Na2CaIrO4 in P2/m by DFT (r2SCAN) → cohesive energy including spin-orbit coupling 4.57 eV/atom
Tl₃Y₂SbS₆ in C2/m, #12 by DFT (r2SCAN) → non-SOC r2SCAN band gap 1.17 eV
SrAg₂GaF₈ in P2/m, #10 by DFT (r2SCAN) → calculated band gap 0.3 eV
Na3Tm3TeSe8 in R-3m by r2SCAN+rVV10 (remark: 4f levels left out) → calculated band gap 1.7 eV